Calculated properties

Calculations on the reaction Ni(CH3N(CH3)CH2C(CH3)O)(dmap)* → Ni(dmap)* + CH3N(CH3)CH2C(CH3)O* on Al/Ni-terminated NiAl(110) (dmap: 1-dimethylamino-2-propoxide) with optB88-vdW//rev-vdW-DF2 (remark: the same calculation in rev-vdW-DF2 missed its lab check; close to its periodic image, so may depend on the cell's size; no saddle was found on the path) yield a forward barrier on the proposed reaction coordinate, measured from the adsorbed reactant of 0.27 eV.
With HSE06 ΔSCF on r2SCAN+rVV10 geometries, we obtain for an O atom (in C5H8InO3; bonded to H and In; accepting an H bond from O) of the adsorbed product of the step O-In(acac)2* + H2O → O-In(OH)(acac)* + Hacac (earlier: In(acac)3 binds at O-H and loses acac as Hacac) on InGaZnO4 (amorphous, 6.9 surface OH per nm²) (coverage 0.86 per nm²) (remark: not checked against measurements; one small patch, and a learned potential made the glass; the surface is metastable, as it has a lower form; the product may have lower forms) an oxygen 1s core-electron binding energy shift (ΔCEBE) from O bonded to 2 H in gaseous H2O of -3.98 eV.